Calculated properties

crystal	space group	system	theory	remark	(V_alloy − V_host) per Cu atom [Å³]
Ru	P6_3/mmc, no. 194	ordered alloy formed by replacing 1 out of every 16 Ru atoms with Cu, Ru15Cu (P-6m2), uncharged cell	DFT-r2SCAN	good to about 1 Å³	-1.2